Simulation summary

We ran r²SCAN+rVV10 on an O atom (in OH; bonded to H, and to C of the surface; donating an H bond to O) of reacted atomic O (turned into OH (with H from the slab, on C)) on α-cristobalite SiO₂(101) slab carrying 4.9 OCH₃ per nm² of surface (coverage 0.61 per nm²) (remark: other products may be lower) and found that its O-H bond distance is 0.98 Å, its adsorbate–surface O–C bond length is 1.38 Å, its donated H-bond length (H···O) is 1.80 Å and its height relative to the topmost heavy atom of the surface before adsorption is 0.7 Å.
When a surface O atom (bonded to H and Ga, and to Ga of the adsorbate; 0.3 Å below the adsorbate-free surface's top heavy atom) beside the adsorbed product of the step O-GaMe2* + N2O → O-GaMe(OMe)* + N2 (earlier: GaMe3 binds at O-H and loses Me as CH4) on hydroxylated β-Ga₂O₃(010) at a terminal OH coverage of 5.8 nm⁻² and a bridging OH coverage of 5.8 nm⁻² (coverage 0.73 per nm²) is calculated with r²SCAN+rVV10 (remark: the product may have lower forms), the O-H bond distance is 0.97 Å, the O-Ga bond distance is 1.97 Å and the r(O_surf–Ga_ads) is 1.96 Å.
We ran r²SCAN+rVV10 on a surface O atom (bonded to H and Zn, and to Ga of the adsorbate; donating an H bond to O; level with the adsorbate-free surface's top heavy atom) beside the adsorbed product of the step O-H* + GaMe3 → O-GaMe2* + CH4 on hydroxylated w-ZnO(101̄0), 3.0 OH_t + 3.0 OH_b + 3.0 H₂O per nm² (coverage 0.75 per nm²) (remark: the product may have lower forms) and found that its O-H bond distance is 0.99 Å, its O-Zn bond distance is 1.95 Å, its r(O_surf–Ga_ads) is 1.91 Å and its donated H-bond length (H···O) is 1.78 Å.
We ran r²SCAN+rVV10 on an O atom (in C4H13N2OTi; bonded to H and Ti; donating an H bond to O) of the adsorbed product of the step O-Ti(NMe2)3* + H2O → O-Ti(NMe2)2(OH)* + HNMe2 (earlier: Ti(NMe2)4 binds at O-H and loses NMe2 as HNMe2) on amorphous InGaZnO4 with 6.9 OH per nm² (coverage 0.86 per nm²) (remark: one small patch, and a learned potential made the glass; the surface is metastable, as it has a lower form; the product may have lower forms) and found that its O-H bond distance is 0.97 Å, its O-Ti bond distance is 1.85 Å, its donated H-bond length (H···O) is 2.16 Å and its height relative to the topmost heavy atom of the surface before adsorption is 0.7 Å.
When an O atom (in C7H12HfNO; bonded to H and Hf, and to La of the surface; accepting an H bond from O) of the adsorbed product of the step O-Hf(C5H5)(NMe2)2* + H2O → O-Hf(C5H5)(NMe2)(OH)* + HNMe2 (earlier: HfCp(NMe2)3 binds at O-H and loses NMe2 as HNMe2) on hydroxylated hexagonal La₂O₃(0001) (10.0 OH/nm²) (coverage 0.83 per nm²) is calculated with r²SCAN+rVV10 (remark: one of several forms of this termination; the surface is metastable, as it has a lower form; the product may have lower forms), the O-H bond distance is 0.96 Å, the O-Hf bond distance is 2.12 Å, the adsorbate–surface O–La bond length is 2.73 Å, the accepted H-bond length (H···acceptor, O donor) is 1.99 Å and the height relative to the topmost heavy atom of the surface before adsorption is 0.8 Å.